r²SCAN run on PtPdHf2 [Amm2, no. 38] finished: permittivity at 633 nm (ε1) = -3.9, permittivity at 633 nm (ε2) = 19
r²SCAN run on Zn8GaAl2 [C2/m] finished: quadrupole coupling size (Al) = 1.24 MHz, highest NQR line (Al) = 0.360 MHz
r²SCAN run on Hf8C4N [R-3m] finished: colour CIELAB (L*) = 73, colour CIELAB (a*) = 3, colour CIELAB (b*) = 0.00, colour CIELAB (C*) = 3
r²SCAN run on Mg6PdSn2 [P-62m] finished: unscreened plasma energy of free electrons = 5.11 eV, least unscreened plasma energy over polarisations = 3.70 eV, lowest plasmon = 12.14 eV, plasmonic quality −ε1/ε2 at 633 nm = 0.21, sunlight absorbed by an opaque piece = 33 %, daylight through a 10 nm film = 14 %
r²SCAN run on Sn2TaNbSe4 [P-6m2] finished: states at Fermi level with spin-orbit coupling = 0.31 per eV per atom
r²SCAN run on BiMnMg14 [P-6m2, no. 187] finished: shear modulus = 20.0 GPa, Young's modulus = 51.8 GPa, Poisson ratio = 0.29, density = 2.80 g/cm³, hydrostatic bulk modulus = 41.4 GPa, universal anisotropy index = 0.20
r²SCAN run on Ir2Mg3Si [Fd-3m, no. 227] finished: nearest neighbours (Ir–Si) = 2.53 Å, nearest neighbours (Mg–Ir) = 2.71 Å
r²SCAN run on Zn6Au5Ir [C2/m, no. 12] finished: electrons per atom (filled shells, Ir 5d) = 8.6, band centre from the Fermi level (filled shells, Ir 5d) = -2.55 eV, electrons per atom (filled shells, Au 5d) = 9.8, band centre from the Fermi level (filled shells, Au 5d) = -5.22 eV, electrons per atom (filled shells, Zn 3d) = 10, band centre from the Fermi level (filled shells, Zn 3d) = -7.83 eV